Computed values

formula; case; functional; N–N separation in the transition state of the bond undergoing scission [angstrom]; magnitude of the imaginary frequency at the transition state in the rigid-slab approximation [1/cm]; Q_ads^TS (Bader, net) [e]; zero-point vibrational energy correction to the forward reaction barrier [eV]
splitting of (CH3)2NNH2* into N(CH3)2* and NH2* on the (0001) face of ruthenium with preadsorbed oxygen at 9.8 × 10¹⁴ cm⁻²; 1.02 nm² cell; rev-vdW-DF2; 2.29; 137; -0.06; -0.15